Simulation summary

When Co4Ti3Ni (space group Im-3m) is calculated with r²SCAN+rVV10, the E_f is -0.26 eV/atom.
When CuPd5As (space group P4/mmm) is calculated with hybrid DFT (HSE06) (remark: doubtful: it includes the strain energy of another functional's geometry), the E_f is -0.39 eV/atom.
We ran SCAN on Pt₈NiAu (space group P4/m) (remark: doubtful: it includes the strain energy of another functional's geometry) and found that its E_f is -0.03 eV/atom.
We ran DFT-PBEsol on AgAsS (space group Pnma) and found that its E_f is -0.07 eV/atom.
We ran hybrid DFT (HSE06) on CdBi₂HfO₆ (space group R3) and found that its E_f is -1.89 eV/atom.
We ran DFT (LDA) on As₅AlN₃P₃ (space group P3m1) (remark: doubtful: it includes the strain energy of another functional's geometry) and found that its E_f is 0.33 eV/atom.
When HfPt₂SSe₅ (space group P3m1) is calculated with r²SCAN+rVV10, the E_f is -0.81 eV/atom.
We ran DFT (LDA) on ordered La₃P₂Te₀.₅Se₀.₅ (space group C2/m) and found that its E_f is -1.71 eV/atom.
We ran DFT (LDA) on RuCu₂Al₂ (space group Cm) (remark: doubtful: it includes the strain energy of another functional's geometry) and found that its E_f is -0.28 eV/atom.
We ran DFT-PBEsol on Mg₃AsCl₃ (space group Pm-3m) and found that its E_f is -1.40 eV/atom.
When ZnN₆ (space group C2) is calculated with optB88-vdW (remark: doubtful: it includes the strain energy of another functional's geometry), the E_f is 0.28 eV/atom. Experimentally, ZnN6 (phase not stated) has a formation enthalpy of 52 kcal/mol (298.15 K).
We ran DFT-PBEsol on AlRhPdZn (space group F-43m) and found that its E_f is -0.77 eV/atom.
When HfRhPtZn (space group I-4m2) is calculated with DFT-PBEsol, the E_f is -0.87 eV/atom.
When HfWSi (space group Pnma) is calculated with SG4, the E_f is -0.72 eV/atom.
When Ag₂ZnTiS₄ (space group I-4) is calculated with AM05, the E_f is -0.61 eV/atom.
When ordered Si₀.₇₅Ge₀.₂₅C (space group P-43m) is calculated with DFT (r2SCAN), the E_f is -0.19 eV/atom.
We ran hybrid DFT (HSE06) on Y₂ZnAl₃ (space group P6₃/mmc) and found that its E_f is -0.52 eV/atom.
When Rb₂AuAgS₂ (space group C2/m) is calculated with DFT-PBEsol, the E_f is -0.69 eV/atom.
When Ba4AsSbBr2 (space group P2/m) is calculated with PET-MAD-S 1.6 (machine-learned potential), the E_f is -1.93 eV/atom.
When InGa₂N₃ (space group Imm2) is calculated with PET-OMat-S (machine-learned potential), the E_f is -0.30 eV/atom.
When ZrRhPdAl (space group I-4m2) is calculated with r²SCAN+SOC, the E_f is -0.90 eV/atom.
We ran AM05 on KRhTe₂ (space group P-3m1) and found that its E_f is -0.57 eV/atom.
When TlLaF₄ (space group P4/mmm) is calculated with DFT (r2SCAN), the E_f is -3.63 eV/atom.
When ZrRhPtAu (space group Pmmm) is calculated with RPA@r²SCAN, the E_f is -0.81 eV/atom.
We ran DFT-PBEsol on HfGaAl2 (space group P4/mmm) and found that its E_f is -0.39 eV/atom.
When Cd₂ScPd₂ (space group C2/m) is calculated with DFT-PBEsol, the E_f is -0.56 eV/atom.
We ran TPSS on GaAlNP (space group R3m) and found that its E_f is -0.41 eV/atom.
When CsLaTe₂ (space group R3m) is calculated with MACE-MPA-0+D3(BJ) (machine-learned potential), the E_f is -1.46 eV/atom.
When SnPb4Si3 (space group Amm2) is calculated with MACE-MPA-0 (machine-learned potential), the E_f is 0.32 eV/atom.
We ran r²SCAN+D3(BJ) on TiMoS₄ (space group R3m) and found that its E_f is -1.23 eV/atom.
We ran hybrid DFT (HSE06) on LiRh₂In (space group Fm-3m) and found that its E_f is -0.45 eV/atom.
We ran DFT (r2SCAN) on Fe₃Co₄Ge₂ (space group P-3m1) and found that its E_f is -0.17 eV/atom.